formula & space group & method & result \\
\hline
Cs$_{2}$Sn(NH$_{2}$)$_{6}$ & No. 147 & r2SCAN+rVV10 & electron effective mass m$_{n}$* (density of states) 0.37 m_0; effective density of states in the conduction band at room temperature 5.7e+18 per cm³; energy distance from the lowest conduction band to the next 1.71 eV; m$_{h}$* 3.1 m_0; effective hole mass for density of states calculations 7.4 m_0; effective density of states at the valence band edge at room temperature 5.1e+20 per cm³ \\
hafnium titanate (HfTiO$_{4}$) & No. 119 & r2SCAN meta-GGA & electron effective mass m$_{n}$* (density of states) 1.7 m_0; effective density of states in the conduction band at room temperature 5.7e+19 per cm³; energy distance from the lowest conduction band to the next 1.14 eV; m$_{h}$* 3.1 m_0; effective hole mass for density of states calculations 4.4 m_0; effective density of states at the valence band edge at room temperature 2.3e+20 per cm³ \\
orthorhombic Ba2ScGaSe5 & Cmc2_1, orthorhombic & r2SCAN+rVV10 & electron effective mass m$_{n}$* (density of states) 0.35 m_0; effective density of states in the conduction band at room temperature 5.3e+18 per cm³; energy distance from the lowest conduction band to the next 0.21 eV; m$_{h}$* 1.2 m_0; effective hole mass for density of states calculations 1.5 m_0; effective density of states at the valence band edge at room temperature 4.7e+19 per cm³ \\
PuO$_{2}$(IO$_{3}$)$_{2}$ & No. 14 & r2SCAN+rVV10 & electron effective mass m$_{n}$* (density of states) 13 m_0; effective density of states in the conduction band at room temperature 1.2e+21 per cm³; ΔE to next CB (same spin) 0.00 eV; absolute energy difference between the majority- and minority-spin conduction band edges 0.37 eV; m$_{h}$* 8.4 m_0; effective hole mass for density of states calculations 5.6 m_0 \\
NaCoAsCl6 & P312 & r2SCAN+U & electron effective mass m$_{n}$* (density of states) 15 m_0; effective density of states in the conduction band at room temperature 1.5e+21 per cm³; ΔE to next CB (same spin) 0.58 eV; m$_{h}$* 5.2 m_0; effective hole mass for density of states calculations 5.9 m_0; effective density of states at the valence band edge at room temperature 3.6e+20 per cm³ \\
Ba4NiO6 & R-3c & r2SCAN+U & electron effective mass m$_{n}$* (density of states) 12 m_0; effective density of states in the conduction band at room temperature 9.9e+20 per cm³; energy distance from the lowest conduction band to the next 0.00 eV; m$_{h}$* 1.7 m_0; effective hole mass for density of states calculations 2.1 m_0; effective density of states at the valence band edge at room temperature 7.7e+19 per cm³ \\
C4H7AgN2O3 & C2221 & r2SCAN+rVV10 & electron effective mass m$_{n}$* (density of states) 5.1 m_0; effective density of states in the conduction band at room temperature 2.9e+20 per cm³; energy distance from the lowest conduction band to the next 0.00 eV; m$_{h}$* 3.3 m_0; effective hole mass for density of states calculations 5.1 m_0; effective density of states at the valence band edge at room temperature 2.9e+20 per cm³ \\
LiCu$_{2}$VSe$_{4}$ & No. 111 & r2SCAN meta-GGA & electron effective mass m$_{n}$* (density of states) 5.0 m_0; effective density of states in the conduction band at room temperature 2.8e+20 per cm³; energy distance from the lowest conduction band to the next 0.12 eV; m$_{h}$* 0.73 m_0; effective hole mass for density of states calculations 1.9 m_0; effective density of states at the valence band edge at room temperature 6.6e+19 per cm³ \\
AgCoF$_{3}$ & No. 167 & r2SCAN+U & electron effective mass m$_{n}$* (density of states) 0.48 m_0; effective density of states in the conduction band at room temperature 8.3e+18 per cm³; ΔE to next CB (same spin) 1.74 eV; m$_{h}$* 6.8 m_0; effective hole mass for density of states calculations 12 m_0; effective density of states at the valence band edge at room temperature 1e+21 per cm³ \\
RbCu$_{3}$O$_{2}$ & No. 164 & r2SCAN meta-GGA & electron effective mass m$_{n}$* (density of states) 2.0 m_0; effective density of states in the conduction band at room temperature 7.2e+19 per cm³; energy distance from the lowest conduction band to the next 0.80 eV; m$_{h}$* 1.1 m_0; effective hole mass for density of states calculations 2.6 m_0; effective density of states at the valence band edge at room temperature 1.1e+20 per cm³ \\
C$_{11}$H$_{12}$O$_{5}$N$_{2}$ & No. 1 & r2SCAN+rVV10 & electron effective mass m$_{n}$* (density of states) 15 m_0; effective density of states in the conduction band at room temperature 1.5e+21 per cm³; energy distance from the lowest conduction band to the next 1.59 eV; m$_{h}$* 9.8 m_0; effective hole mass for density of states calculations 8.4 m_0; effective density of states at the valence band edge at room temperature 6.1e+20 per cm³ \\
AcRh$_{2}$O$_{6}$ & No. 162 & r2SCAN meta-GGA & electron effective mass m$_{n}$* (density of states) 10 m_0; effective density of states in the conduction band at room temperature 8e+20 per cm³; ΔE to next CB (same spin) 0.15 eV; m$_{h}$* 1.7 m_0; effective hole mass for density of states calculations 5.8 m_0; effective density of states at the valence band edge at room temperature 3.5e+20 per cm³ \\
Na$_{2}$LiInSb$_{2}$ & No. 72 & r2SCAN+rVV10 & electron effective mass m$_{n}$* (density of states) 0.39 m_0; effective density of states in the conduction band at room temperature 6.2e+18 per cm³; energy distance from the lowest conduction band to the next 1.13 eV; m$_{h}$* 0.45 m_0; effective hole mass for density of states calculations 0.89 m_0; effective density of states at the valence band edge at room temperature 2.1e+19 per cm³ \\
Ni$_{5}$O$_{6}$ & No. 12 & r2SCAN+U & electron effective mass m$_{n}$* (density of states) 1.2 m_0; effective density of states in the conduction band at room temperature 3.3e+19 per cm³; ΔE to next CB (same spin) 1.87 eV; absolute energy difference between the majority- and minority-spin conduction band edges 0.07 eV; m$_{h}$* 1.8 m_0; effective hole mass for density of states calculations 2.1 m_0 \\
SrPaS$_{3}$ & No. 62 & r2SCAN meta-GGA & electron effective mass m$_{n}$* (density of states) 11 m_0; effective density of states in the conduction band at room temperature 9.3e+20 per cm³; ΔE to next CB (same spin) 0.00 eV; m$_{h}$* 17 m_0; effective hole mass for density of states calculations 13 m_0; effective density of states at the valence band edge at room temperature 1.2e+21 per cm³ \\
C$_{12}$H$_{11}$ClN$_{4}$O$_{4}$ & No. 2 & r2SCAN+rVV10 & electron effective mass m$_{n}$* (density of states) 5.1 m_0; effective density of states in the conduction band at room temperature 2.9e+20 per cm³; energy distance from the lowest conduction band to the next 0.11 eV; m$_{h}$* 14 m_0; effective hole mass for density of states calculations 8.8 m_0; effective density of states at the valence band edge at room temperature 6.5e+20 per cm³ \\
NaBiVCl6 & P-31c & r2SCAN+U+rVV10 & electron effective mass m$_{n}$* (density of states) 2.6 m_0; effective density of states in the conduction band at room temperature 1.1e+20 per cm³; ΔE to next CB (same spin) 0.00 eV; absolute energy difference between the majority- and minority-spin conduction band edges 0.04 eV; m$_{h}$* 12 m_0; effective hole mass for density of states calculations 5.9 m_0 \\
orthorhombic CuMgO2 & Cmme, orthorhombic & r2SCAN meta-GGA & electron effective mass m$_{n}$* (density of states) 2.4 m_0; effective density of states in the conduction band at room temperature 9.4e+19 per cm³; ΔE to next CB (same spin) 0.00 eV; m$_{h}$* 1.2 m_0; effective hole mass for density of states calculations 1.8 m_0; effective density of states at the valence band edge at room temperature 6.3e+19 per cm³ \\
hexagonal plutonium trihydride & No. 194 & r2SCAN meta-GGA & electron effective mass m$_{n}$* (density of states) 0.64 m_0; effective density of states in the conduction band at room temperature 1.3e+19 per cm³; ΔE to next CB (same spin) 0.44 eV; m$_{h}$* 1.4 m_0; effective hole mass for density of states calculations 2.0 m_0; effective density of states at the valence band edge at room temperature 7.2e+19 per cm³ \\
CuMg14NiO16 & Pmmm & r2SCAN+U & electron effective mass m$_{n}$* (density of states) 4.6 m_0; effective density of states in the conduction band at room temperature 2.5e+20 per cm³; ΔE to next CB (same spin) 2.79 eV; m$_{h}$* 3.1 m_0; effective hole mass for density of states calculations 4.1 m_0; effective density of states at the valence band edge at room temperature 2e+20 per cm³ \\
LiTlOsCl$_{6}$ & No. 163 & r2SCAN+rVV10 & electron effective mass m$_{n}$* (density of states) 18 m_0; effective density of states in the conduction band at room temperature 1.9e+21 per cm³; ΔE to next CB (same spin) 0.00 eV; m$_{h}$* 22 m_0; effective hole mass for density of states calculations 13 m_0; effective density of states at the valence band edge at room temperature 1.2e+21 per cm³ \\
Ra$_{2}$HfSe$_{2}$S$_{2}$ & No. 139 & r2SCAN+rVV10 & electron effective mass m$_{n}$* (density of states) 0.96 m_0; effective density of states in the conduction band at room temperature 2.4e+19 per cm³; energy distance from the lowest conduction band to the next 0.82 eV; m$_{h}$* 0.97 m_0; effective hole mass for density of states calculations 2.7 m_0; effective density of states at the valence band edge at room temperature 1.1e+20 per cm³ \\
Rb$_{2}$SrCd$_{2}$S$_{4}$ & No. 12 & r2SCAN+rVV10 & electron effective mass m$_{n}$* (density of states) 0.30 m_0; effective density of states in the conduction band at room temperature 4.2e+18 per cm³; energy distance from the lowest conduction band to the next 1.09 eV; m$_{h}$* 1.3 m_0; effective hole mass for density of states calculations 3.4 m_0; effective density of states at the valence band edge at room temperature 1.6e+20 per cm³ \\
Tl3HoSc2Se6 & C2/m & r2SCAN+rVV10 & electron effective mass m$_{n}$* (density of states) 3.3 m_0; effective density of states in the conduction band at room temperature 1.5e+20 per cm³; energy distance from the lowest conduction band to the next 0.00 eV; m$_{h}$* 0.27 m_0; effective hole mass for density of states calculations 0.32 m_0; effective density of states at the valence band edge at room temperature 4.5e+18 per cm³ \\